Q: What does HSE give for tetragonal MgMo2Au3 [P4/mmm]?
A: The density of states within about 0.2 eV of the Fermi energy is 0.547 states/eV per atom.

Q: What does rSCAN give for cubic MoVW2 [F-43m]?
A: The density of states within about 0.2 eV of the Fermi energy is 0.436 states/eV per atom and the average Fermi velocity is 7.311 10⁵ m/s.

Q: What does HSE give for trigonal MgYAlGe2 [P3m1]?
A: The density of states within about 0.2 eV of the Fermi energy is 0.105 states/eV per atom.

Task: estimate the GGA-PBEsol result for AlNb4 [C2/m].
Answer: density of states within about 0.2 eV of the Fermi energy 1.013 states/eV per atom, shear modulus (VRH average) 48.51 GPa, Young's modulus (Voigt–Reuss–Hill average) 132.6 GPa, ν_VRH 0.367, longitudinal wave speed cL in a polycrystal 5.477 km s⁻¹ and S-wave velocity of the polycrystalline material 2.510 km s⁻¹

Q: What does WC give for Ta3Pd2 [I4/mmm] (on the lattice of V3Pd2)?
A: The density of states within about 0.2 eV of the Fermi energy is 0.609 states/eV per atom.

Task: estimate the optB88-vdW result for 1T-titanium ditelluride (strained +4.5% in shear between [1-100] and [0001]).
Answer: density of states within about 0.2 eV of the Fermi energy 0.496 states/eV per atom, average Fermi velocity 3.533 10⁵ m/s, E_strain 2.310 meV/atom and τ 0.608 GPa

Task: estimate the HSE result for orthorhombic Ba2Bi3 [Immm] (+2% equibiaxial strain in (001), other strain components zero).
Answer: density of states within about 0.2 eV of the Fermi energy 0.380 states/eV per atom, E_strain 8.678 meV/atom and mean in-plane stress σ∥ (positive = tensile) 1.680 GPa

Q: What does SCAN give for orthorhombic ZrRhPtAu [Pmmm]?
A: The density of states within about 0.2 eV of the Fermi energy is 0.091 states/eV per atom.

Task: estimate the r²SCAN+SOC result for Ti5Ag3 [P-4m2].
Answer: density of states within about 0.2 eV of the Fermi energy 0.977 states/eV per atom, maximum spin magnetic moment on a single atom 1.146 Bohr magnetons and largest magnitude of the atomic orbital moment μL 0.015 Bohr magnetons

Task: estimate the LDA result for trigonal Hf3C2 [P-3m1] (using the Sc3C2 cell parameters).
Answer: density of states within about 0.2 eV of the Fermi energy 0.546 states/eV per atom

Q: What does AM05 give for tetragonal AuAl4Si [P4/mmm]?
A: The density of states within about 0.2 eV of the Fermi energy is 0.278 states/eV per atom.

Task: estimate the HSE result for tetragonal Zr4CdGa [I422] (uniaxial ε_[110] = +2%, ε⊥ = 0).
Answer: density of states within about 0.2 eV of the Fermi energy 0.635 states/eV per atom, E_strain 4.671 meV/atom and uniaxial stress (tension positive) 3.356 GPa

Task: estimate the r²SCAN result for D1a WNi4 (+2% strain applied along the [100] axis).
Answer: density of states within about 0.2 eV of the Fermi energy 0.854 states/eV per atom, E_strain 2.629 meV/atom and uniaxial stress (tension positive) 3.899 GPa

Q: What does BEEF-vdW give for tetragonal LaPdZnGe2 [I-4m2] ((110) plane strained biaxially by +1%)?
A: The density of states within about 0.2 eV of the Fermi energy is 0.278 states/eV per atom, the E_strain is 1.695 meV/atom and the mean in-plane stress σ∥ (positive = tensile) is 1.392 GPa.

Q: What does GGA-PBEsol give for monoclinic Ta2Mo2CN3 [Pm]?
A: The density of states within about 0.2 eV of the Fermi energy is 0.261 states/eV per atom, the shear modulus (VRH average) is 241.9 GPa, the Young's modulus (Voigt–Reuss–Hill average) is 594.7 GPa, the ν_VRH is 0.229, the longitudinal wave speed cL in a polycrystal is 7.516 km s⁻¹ and the S-wave velocity of the polycrystalline material is 4.455 km s⁻¹.

Task: estimate the r²SCAN+rVV10 result for trigonal Pb2GeSSe5 [P3m1].
Answer: density of states within about 0.2 eV of the Fermi energy 0.468 states/eV per atom

Task: estimate the optB88-vdW result for rhombohedral W3Mo3SnGe [R3].
Answer: density of states within about 0.2 eV of the Fermi energy 0.496 states/eV per atom

Q: What does HLE17 give for tetragonal indium bismuthide (InBi) [P4/nmm]?
A: The density of states within about 0.2 eV of the Fermi energy is 0.261 states/eV per atom and the average Fermi velocity is 6.649 10⁵ m/s.

Q: What does LDA give for cubic V3In [Pm-3n] (using the Ta3In cell parameters)?
A: The density of states within about 0.2 eV of the Fermi energy is 1.978 states/eV per atom, the spin polarization near EF is -21.89 % and the maximum spin magnetic moment on a single atom is 0.354 Bohr magnetons.

Task: estimate the HSE result for PtAg2In [I-4m2].
Answer: density of states within about 0.2 eV of the Fermi energy 0.289 states/eV per atom and average Fermi velocity 12.33 10⁵ m/s

Task: estimate the GGA-PBEsol result for rhombohedral Mo2Ru4RhAl [R-3m].
Answer: density of states within about 0.2 eV of the Fermi energy 0.504 states/eV per atom, shear modulus (VRH average) 113.3 GPa, Young's modulus (Voigt–Reuss–Hill average) 299.0 GPa, single-crystal elastic constant C11 486.0 GPa, single-crystal elastic constant C12 240.4 GPa and single-crystal elastic constant C13 142.9 GPa

Q: What does SCAN give for tetragonal CaY2Cu [P4/mmm]?
A: The density of states within about 0.2 eV of the Fermi energy is 0.910 states/eV per atom and the average Fermi velocity is 2.866 10⁵ m/s.

Q: What does MS-PBEl give for tetragonal Cu5AgSi [P4/mmm] (using the Pd5AgSi cell parameters)?
A: The density of states within about 0.2 eV of the Fermi energy is 0.394 states/eV per atom.

Task: estimate the r²SCAN result for Ti6HfAl [P-6m2].
Answer: density of states within about 0.2 eV of the Fermi energy 0.814 states/eV per atom

Q: What does GGA-PBEsol give for tetragonal HfTiZnIn [P4mm]?
A: The density of states within about 0.2 eV of the Fermi energy is 0.962 states/eV per atom, the average Fermi velocity is 2.622 10⁵ m/s, the shear modulus (VRH average) is 52.22 GPa, the Young's modulus (Voigt–Reuss–Hill average) is 135.8 GPa, the single-crystal elastic constant C11 is 162.9 GPa and the single-crystal elastic constant C12 is 84.85 GPa.

Q: What does BEEF-vdW give for AlB2-type TaB2 [P6/mmm] (+2.4% biaxial strain in the (10-10) plane)?
A: The density of states within about 0.2 eV of the Fermi energy is 0.377 states/eV per atom, the average Fermi velocity is 7.991 10⁵ m/s, the E_strain is 20.01 meV/atom and the mean in-plane stress σ∥ (positive = tensile) is 13.98 GPa.

Task: estimate the vdW-DF3-opt2 result for hexagonal BaSbSi [P-6m2] (using the BaGeSi cell parameters).
Answer: density of states within about 0.2 eV of the Fermi energy 0.509 states/eV per atom

Q: What does r²SCAN give for LaLu2Zn [P4mm]?
A: The density of states within about 0.2 eV of the Fermi energy is 1.043 states/eV per atom, the average Fermi velocity is 2.716 10⁵ m/s, the Drude plasma energy ħω_p averaged over directions is 3.050 eV, the Drude ħω_p (ab-plane component) is 3.348 eV, the ωp ∥ c is 2.343 eV and the direction-averaged ρλ is 20.08 10⁻¹⁶ Ω m².

Task: estimate the LDA result for tetragonal stannous oxide (-2% strain applied along the [110] axis).
Answer: density of states within about 0.2 eV of the Fermi energy 0.052 states/eV per atom

Q: What does LDA give for monoclinic TiMo5 [C2/m]?
A: The density of states within about 0.2 eV of the Fermi energy is 0.562 states/eV per atom.

Q: What does SCAN+rVV10 give for trigonal BaSrAg2Ga2 [P-3m1]?
A: The density of states within about 0.2 eV of the Fermi energy is 0.822 states/eV per atom.

Q: What does r²SCAN+rVV10 give for cubic cobalt monosulfide (CoS) [F-43m]?
A: The density of states within about 0.2 eV of the Fermi energy is 1.076 states/eV per atom and the average Fermi velocity is 4.561 10⁵ m/s.